Computed values

isolated system of one neutral helium atom and one neutral rhenium atom, head-on impact, CM-frame energies, lowest electronic state obtained by scalar-relativistic MP2 (remark: not checked against measurements; lacks spin-orbit coupling, which matters here) → closest-approach distance at 1 eV 1.996 Å, closest-approach distance at 3 eV 1.546 Å, closest-approach distance at 10 eV 1.166 Å, closest-approach distance at 30 eV 0.914 Å, closest-approach distance at 100 eV 0.665 Å
a-TiO2 with a surface OH coverage of 4.1 per nm², tetrakis(dimethylamido)hafnium adsorbed on a full inhibitor layer of trimethoxy(propyl)silane (bound by Si(nPr)(OMe)3 + H* → SiC5H13O2* + CH4O; 2.0 per nm²), lateral cell area 1.46 nm², under 10 Pa of gas by transition-state theory on r²SCAN+rVV10 (remark: not checked against measurements; one patch of a glass that a learned potential made; with estimated vibrations) → log10(θ) at adsorption-desorption equilibrium for the intact molecule, 250 °C, reactions ignored -7.5
amorphous phase of SiO2, reaction Si-O + H2 → Si-H + H-O of one molecule with one Si-O bond, one bond chosen as representative, 1.63 Å long, coordination 4 O at the attacked Si and 2 Si at the leaving O, angle at that O 142° by r²SCAN+rVV10 (remark: not checked against measurements; a learned potential made the glass) → energy of the pre-reaction complex relative to the gas-phase molecule and the bare glass -0.12 eV
interstitially incorporated H2 molecule in amorphous indium-zinc oxide (In:Zn molar ratio of 1:3), void-adjacent site average by DD-PBE0 + transition-state theory with r²SCAN prefactors (remark: a learned potential made the glass; not checked against measurements) → log10 rate of the lowest-barrier H2 diffusion hop, in s⁻¹, charge state 0, T = 100 °C 0.6, log10 rate of the lowest-barrier H2 diffusion hop, in s⁻¹, charge state 0, T = 250 °C 4.1, log10 rate of the lowest-barrier H2 diffusion hop, in s⁻¹, charge state 0, T = 400 °C 6.0
Cu (space group Fm-3m), step along [1-12] on the (110) surface, unreconstructed, one layer high, from the vicinal (5 3 -1) surface with terraces 4.1 Å wide by RPBE on rescaled PBEsol geometries (remark: rough, as it depends on the slab's thickness; such dipoles came out smaller than the few measured ones) → step-induced dipole moment μ per edge repeat (μ > 0 lowers the work function) 0.011 D
combined attack of HF and H3O⁺ on a Si(OSiH3)3-OH cluster representing SiO2 with Si–O bond rupture in aqueous medium, reactants plus 3 explicit H2O, preformed etchant complex conc. 1 M, associative mechanism by DLPNO-CCSD(T)/CBS//B3LYP-D4 plus ωB97M-V/SMD solvation (remark: this method missed its lab check) → ΔG(separated reactants → reactant complex) at 25 °C 26.8 kJ mol⁻¹, G_rel of the 1st TS (Si–F formation with 2-fold H transfer, 25 °C, separated reactants as reference) 82.5 kJ mol⁻¹, relative Gibbs energy of intermediate 1 (adduct, 25 °C, separated reactants = 0) 57.8 kJ mol⁻¹, ΔG of the second intermediate vs. separated reactants (adduct, 25 °C) 35.5 kJ mol⁻¹, relative Gibbs energy of TS3 (Si-O scission, 25 °C, separated reactants = 0) 43.5 kJ mol⁻¹, product-complex free energy at 25 °C, referenced to the free reactants 4.7 kJ mol⁻¹
low-density amorphous InGaZnO4 (5.53 g/cm³), In atom (bonded to 5 O at 2.05 to 2.30 Å), quenched structure 6, no defects by r2SCAN (remark: such values missed their lab check, which had only other elements; a learned potential made the glass) → ¹¹⁵In nuclear quadrupole coupling constant (C_Q) 191 MHz, η (EFG) 0.57
amorphous Si3N4, surface groups: 4.3 NH2/nm² + 4.3 NH/nm², reaction [C2H3O2]* + Mo(C6H6)2 → [C2H3O2]Mo(C6H6)* + C6H6 at a full inhibitor layer of acetic acid (bound by AcOH + NH2* → C2H3O2* + NH3; 4.3 per nm²), less one molecule per cell,, in-plane cell area 1.16 nm² by ωB97M-V//r²SCAN+rVV10 (remark: not checked against measurements; a structure isn't fully relaxed; its edge-sharing tetrahedra may be unusually reactive; one patch of a glass that a learned potential made; the separated products may be too high; the slab has a lower form) → overall reaction energy, separated reactants to separated products 0.09 eV
Ti(NMe2)4 adsorbed on bare Ti(0001), adsorbed without dissociation, 0.84/nm² by r²SCAN+rVV10 (remark: this method missed its lab check; the slab's magnetism is unchecked; the slab's magnetism is probably much exaggerated; at best metastable, as a reacted form is lower in r2SCAN+rVV10) → energy of adsorption, negative when adsorption is favorable -2.57 eV
gas-phase reaction Bi(vinyl)3 → Bi(vinyl)2 + vinyl by a collision-limit estimate on r²SCAN-D4//PBE0-D3(BJ) (remark: not checked against measurements) → log10 k_∞ (s⁻¹), upper bound, 200 °C -3.5, log10 k_∞ (s⁻¹), upper bound, 300 °C 0.5, log10 k_∞ (s⁻¹), upper bound, 400 °C 3.3
diamond cubic Si (space group Fd-3m), interstitial Mg, charge +2, no free-carrier scattering, 1e20 defects/cm³ by r²SCAN + T-matrix and Boltzmann transport (remark: this method missed its lab check on dopants that give free carriers) → lattice thermal conductivity (T = 300 K, boundary mean free path Λ_b = 20 nm) 13.9 W/m-K, lattice thermal conductivity (T = 300 K, boundary mean free path Λ_b = 100 nm) 29.8 W/m-K, lattice thermal conductivity (T = 300 K, boundary mean free path Λ_b = 1000 nm) 57.8 W/m-K
gas-phase reaction InFCl2 → InCl2 + F by ωB97M-V//PBE0-D3(BJ) (remark: not checked against measurements) → BDE_298 439.1 kJ mol⁻¹, free energy change ΔG for the reaction at 298 K, 1 bar 399 kJ mol⁻¹, free energy change ΔG for the reaction at 500 K, 1 bar 371 kJ mol⁻¹, free energy change ΔG for the reaction at 700 K, 1 bar 344 kJ mol⁻¹
diamond-cubic germanium (space group Fd-3m), P at an interstitial site, +1 charge state, excluding phonon scattering by free carriers by HSE06 (partly with r²SCAN force constants) + T-matrix and Boltzmann transport (remark: the same calculation in r2SCAN missed its lab check on dopants that give free carriers; from a small supercell, whose images affect the defect strongly) → defect density threshold for 10% suppression of κ_ph at T = 300 K 1.9e+18 cm⁻³, defect density threshold for 50% suppression of κ_ph at T = 300 K 4e+19 cm⁻³
initially bare monoclinic HfO2(-111), after replacing 5.3 O per nm² by 2 Cl each, 1.31 nm² cell by HSE06//r²SCAN+rVV10 (remark: a rebuilt layer, which a real surface needn't reach) → E_HOMO of the slab (vs. vacuum level) -8.86 eV, lowest unoccupied state of the slab, referenced to the vacuum level -4.36 eV
Si0.5Ge0.5(100)-2×1 with 1 ML of H (one on every dimer atom), surface Ge atom (bonded to H and 2 Ge; 0.3 Å above the adsorbate-free surface's top heavy atom) beside intact adsorbed 1,3-dimethylimidazol-2-ylidene, adsorbed at an areal density of 0.82/nm² by r²SCAN ΔSCF on r²SCAN+rVV10 geometries (remark: one random arrangement of the alloy; a 3p hole stands in for the 3d one; at best metastable, as a reacted form is lower; a bond of the surface opens) → Ge 3d5/2 binding energy (referenced to the vacuum level of the adsorbate-free surface, calibrated to one measured line) 32.85 eV, Ge 3d5/2 chemical shift referenced to the substrate's own Ge 3d5/2 line -0.79 eV, initial-state contribution to the Ge 3d5/2 core-level shift relative to the substrate peak -0.93 eV, Ge 3d5/2 core-level shift from the substrate line (final-state part only) 0.14 eV
0.25 ML O(hcp)/Ru(0001)-(2×2), Cl atom (bonded to 3 Ru of the surface; one of 2 alike) of reacted SiCl4 (split into Cl2Si (on O and Ru) and 2 × Cl (on Ru)), adsorbed at an areal density of 0.99/nm² by r²SCAN on r²SCAN+rVV10 geometries (remark: other products may be lower) → Cl Bader charge (ground state) -0.41 e, Bader atomic charge q(Cl) in the core-hole final state, hole charge counted 0.01 e, gain in QTAIM electron population of the adsorbate due to the core hole (exaggerates the charge transfer) 0.64
breakdown of SiH3SiH2SiH2 already adsorbed on Co/Si-terminated CoSi(100) into SiH2SiH2* and SiH3* by harmonic transition-state theory on optB88-vdW//rev-vdW-DF2 (remark: the same calculation in rev-vdW-DF2 missed its lab check on barriers) → log10 k_b (s⁻¹ per site, unit coverages) at 300 °C 10.1
isolated Au atom on substrate-free 1H-MoTe2 single layer with a through-thickness Te divacancy, one Te atom missing from each face at the same lateral site, adatom at its binding site by r²SCAN+rVV10 (remark: this method missed its lab check) → normal distance to the central plane of the 2D layer 2.14 Å
the gas-phase dissociative ionization e⁻ + LaBr2 → LaBr⁺ + Br + 2 e⁻ by CCSD(T)//ωB97X-D3(BJ) (remark: not checked against measurements) → thermodynamic threshold energy at 0 K 10.22 eV
Sn-doped Rh(110) (one substitutional dopant, site 5.2 Å below the surface) by rev-vdW-DF2 (remark: this method missed its lab check on pure metals; run without spin, though it may be magnetic) → substitutional defect formation energy with chemical potentials from solid α-Sn and solid Rh -0.51 eV
4H-silicon carbide (space group P6_3mc), O at an interstitial site paired with O substituting for C, 4H polytype, charge +2, Cs symmetry, local vibrational mode: the highest of 2, an asymmetric C-O-Si stretch by r2SCAN → change in harmonic vibrational wavenumber when oxygen-18 replaces both oxygen-16 atoms of the defect -45.8 cm^-1
H_i near the SiO2/Si-strained Si0.75Ge0.25(110) interface, 0.1 Å into the Si0.75Ge0.25 from interface 2, bonded to 2 Si at charge +1, bonded to 1 Si at charge -1, Fermi level at the VBM of Si0.75Ge0.25, against H2 molecules by HSE06 (remark: one site in one model; not checked against measurements) → defect formation energy E_f for q = 0 1.47 eV, defect formation energy E_f for q = -1 1.72 eV
anatase TiO2 co-doped with 1 Y substituting for Ti and 1 interstitial H per 8 formula units, stress-free P1 structure, lowest-energy arrangement identified, parent anatase axes, a ≤ b by PBEsol (remark: the same calculation in PBEsol on the r2SCAN+rVV10 structure missed its lab check) → clamped-ion permittivity ε_∞,a 5.91, bb component of the electronic dielectric tensor 6.22, optical permittivity ε_∞ along c 5.63
transition state of the gas-phase abstraction Ir(EtCp)(chd) + H → Ir(cyclo[CH2CHCHCHCHCH])(EtCp) + H2, doublet path; chd: 1,3-cyclohexadiene by ωB97X-D3(BJ) → unsigned imaginary frequency ν_i 1262 cm^-1, sum of Hirshfeld atomic charges Σq over the fragment from reactant 1 0.04 e, fragment spin population of reactant 1 0.57